Calculated properties

| crystal | symmetry | method | remark | formation energy [eV/atom] |
|---|---|---|---|---|
| MgTe2Zn | P3m1, no. 156 | GGA-PBEsol | - | -0.6 |
| Al3Ir2 | P-3m1, no. 164 | GGA-PBEsol | - | -0.7 |
| HfSe2 | Pbca, no. 61 | HSE06 | doubtful: it includes the strain energy of another functional's geometry | -1.3 |
| Zn4CdS3Se2 | I4mm | HSE06 | - | -0.6 |